Simulation summary

r²SCAN run on BiSbO4 (bismuth antimonate) [P-1, No. 2] finished: enthalpy of formation = -1.48 eV atom⁻¹